Simulation summary

Calculations on a (010)-oriented surface of Pd2B (Pnnm) (10.2 Å thick layer) with DFT (r2SCAN) yield a work function Φ of 4.5 eV.
With DFT-LDA, we obtain for a (100)-oriented surface of Ca2ZnN2 (I4/mmm) (7.1 Å thick layer) a work function Φ of 2.6 eV.
Calculations on a (100)-oriented surface of GaB4As5 (Imm2) (5.2 Å thick layer) with DFT (r2SCAN) (remark: doubtful) yield a work function Φ of 5.5 eV.
Calculations on the (11-20) surface of HfTaB4 (P6/mmm) (9.3 Å film) with hybrid DFT (HSE06) yield a work function Φ of 5.0 eV.
With DFT (r2SCAN), we obtain for a (100)-oriented surface of SrAuZnSi2 (I-4m2) (8.5 Å thick layer) a work function Φ of 3.6 eV.
Calculations on a (100)-oriented surface of ScZrS (P4/nmm) (9.0 Å thick layer) with r2SCAN+SOC yield a work function Φ of 3.2 eV.
Calculations on a (0001)-oriented surface of Rh2Pd3 (R-3m) (11.1 Å thick layer) with hybrid DFT (HSE06) yield a work function Φ of 5.1 eV.
Calculations on a free-standing 2D crystal of NbMn2S6 with MS-B86bl yield a work function Φ of 5.4 eV.
With hybrid DFT (HSE06), we obtain for the (100) surface of Sn2SbSe4 (Fdd2) (6.9 Å film) a work function Φ of 5.5 eV.
With DFT (PBEsol), we obtain for a (010)-oriented surface of Sr2Ag2In (C2/c) (6.1 Å thick layer) a work function Φ of 2.8 eV.
With hybrid DFT (HSE06), we obtain for a (101)-oriented film of BaPt4Al4 (slab thickness of about 8 Å, indexed in the ordered cell, Al atoms nearest the surface replaced with In) a work function Φ of 4.2 eV.
With r2SCAN+SOC, we obtain for a (11-20)-oriented surface of HfTaSi2C4 (P3m1) (8.1 Å thick layer) a work function Φ of 3.4 eV.